Simulation summary

Crystal & Space group & System & Method & Remark & Result \\
\hline
low quartz (silica) & - & point defect Hg_Si, in its lowest form at each charge & HSEsol & a doubtful state; depends on the cell's size; not checked against measurements & relaxation volume of the defect with charge 0 42.8 Å³; strain derivative of the formation energy in charge state 0 under tensile biaxial strain in the (001) plane -204 meV/%; strain derivative of the defect formation energy for uniaxial stress along [100] (tensile strain positive), charge state 0, minimum over defect orientations -150 meV/%; dE_f/dε for uniaxial stress ∥ [100] (ε > 0 in tension, q = 0, max. over orientations) -17 meV/% \\
gallium nitride (GaN) & - & point defect Pt_Ga, in its lowest form at each charge & DD-r²SCAN & not checked against measurements & relaxation volume of the defect with charge 0 6.1 Å³; strain derivative of the formation energy in charge state 0 under tensile biaxial strain in the (001) plane -109 meV/%; strain coefficient of the formation energy for uniaxial stress along [100], tension positive, charge state q = 0 -37 meV/% \\
titanium monosilicide (TiSi) & Pnma, No. 62 & point defect B_i & DFT (r2SCAN) & - & ΔV_rel, 192-site supercell 7.0 Å³; minimum interatomic distance between the defect atom and Si 1.98 Å; Q_Bader(B), defect atom -2.07 e \\
Al & Fm-3m & P on Al's site & DFT (r2SCAN) & the same calculation in PBEsol missed its lab check & defect relaxation volume -2.1 Å³; biaxial strain coefficient of the formation energy, (111) plane, tensile strain positive 14 meV/%; strain coefficient of the formation energy for uniaxial stress along [100], tension positive 4 meV/% \\
titanium nitride (TiN) & - & (Nb_Ti + V_Ti) complex, in the lowest form on its migration path & DFT (PBEsol) & not checked against measurements & defect relaxation volume -0.5 Å³ \\
PtSi & Pnma & Ge on Pt's site & DFT (PBEsol) & the crystal distorts easily, so it may depend on the cell & ΔV_rel, 192-site supercell 5.9 Å³; minimum interatomic distance between the defect atom and Si 2.43 Å; off-center displacement of the Ge defect atom 0.13 Å; Q_Bader(Ge), defect atom 0.06 e \\
monoclinic hafnium oxide & P21/c, No. 14 & point defect Cr_i, in the lowest form on its migration path & hybrid DFT (HSE06) & a rival form or path lies close; not checked against measurements & relaxation volume in charge state +3 with the Fermi level at the valence band maximum 7.7 Å³; relaxation volume in charge state +3 with the Fermi level at the conduction band minimum 7.9 Å³ \\
rock-salt titanium carbide & - & point defect Ir_Ti & DFT (PBEsol) & not checked against measurements & defect relaxation volume -0.4 Å³; biaxial strain coefficient of the formation energy, (001) plane, tensile strain positive 11 meV/%; strain coefficient of the formation energy for uniaxial stress along [100], tension positive 4 meV/% \\